Compound	Symmetry	Case	Functional	Result
LaLiZn2Al	Imm2	on the lattice of LaPdZn2Al	DFT-HSE06	DOS within ~0.2 eV of E_F 0.693 states/eV per atom
orthorhombic Cs3TaTe2Po2	Fmm2, orthorhombic	-	DFT-PBEsol	calculated smallest direct gap 1.439 eV